First-principles data

NH* on Ir(100), 1.19 nm² surface supercell by r2SCAN+rVV10//rev-vdW-DF2 (remark: lies above a mixture of thinner and denser layers in rev-vdW-DF2) -> mean formation energy per adsorbate (11.8 per nm², against NH3(g) and H2(g)) 0.32 eV
initially clean W(110) after adsorption of 1.2 I atoms per nm², surface unit cell of 0.85 nm² by rev-vdW-DF2//r2SCAN+rVV10 (remark: r2SCAN+rVV10 missed its lab check on level shifts) -> work function 4.58 eV, change in work function from the unmodified surface -0.42 eV
the reaction cyclo[CCHCH2CH2CHCHCH2CH]* → cyclo[CCH2CH2CHCCHCH2CH]* + H* on Pt(111) by optB88-vdW//rev-vdW-DF2 (remark: the same calculation in rev-vdW-DF2 missed its lab check) -> activation barrier from the adsorbed reactant 0.62 eV
clean Ru(0001), C atom (bonded to 3 H and Pt; one of 3 alike) of intact adsorbed Pt(MeCp)Me3, coverage 0.99 × 10¹⁴ cm⁻² by PBEsol ΔSCF on r2SCAN+rVV10 geometries (remark: not checked against measurements; partly dissociated, with a bond stretched by over 18%; at best metastable, as a reacted form is lower) -> core-level C 1s binding-energy shift (relative to C bonded to 3 H and Pt in gaseous Pt(MeCp)Me3, after adding the adsorbate-free surface's work function) -0.87 eV
amorphous In-Ga-Zn oxide (In:Ga:Zn = 1:4:1), Ga atom (bonded to 4 O; 3.95 Å from the defect) at interstitial H (charge -1; as H on metal; nearest metals Zn at 1.7 Å, Zn at 1.7 Å, Ga at 2.6 Å, Ga at 3.1 Å and In at 3.3 Å) by HSE06 on r2SCAN geometries (remark: such values missed their lab check; a learned potential made the glass; usually not the lowest form at this charge) -> quadrupole coupling C_Q of ⁷¹Ga -20.1 MHz
fluorinated monoclinic HfO2(001) surface with 7.6 bridging F atoms per nm², surface Hf atom (bonded to 4 O and 2 F, and to S of the adsorbate; 1.0 Å below the adsorbate-free surface's top heavy atom) beside intact adsorbed H2S, coverage 0.95 × 10¹⁴ cm⁻² by PBEsol ΔSCF on r2SCAN+rVV10 geometries (remark: its lab check passed, but had no case like this; one of several forms of this termination; the surface is metastable, as it has a lower form; less sure for a transition metal in a compound) -> core-level Hf 4f7/2 binding-energy shift (relative to the substrate's own line) 0.06 eV
amorphous oxide of Ga and Zn in the atomic ratio 1:1, O atom (bonded to 2 Ga and 1 Zn; 2.82 Å from the defect) at an O vacancy holding one H (charge -1; as H on metal; the missing O was bonded to 1 Ga and 2 Zn; nearest metals Ga at 1.7 Å, Zn at 2.0 Å, Zn at 2.3 Å, Zn at 2.8 Å and Ga at 3.6 Å) by LAK on r2SCAN geometries (remark: such values missed their lab check; a learned potential made the glass; it may ionize in a larger cell; metals trap two of the electrons) -> quadrupole coupling C_Q of ¹⁷O 4.58 MHz
fluorine-covered rutile GeO2(110) carrying 5.6 terminally bound and 5.6 bridge-bonded F per nm², onto which 0.9 HF per nm² have been adsorbed, surface unit cell of 1.07 nm² by r2SCAN+rVV10 (remark: sensitive to the slab's thickness) -> mean Bader charge (added H bonded to 1 F) 0.74 e, mean H-F bond length (added H bonded to 1 F) 0.930 Å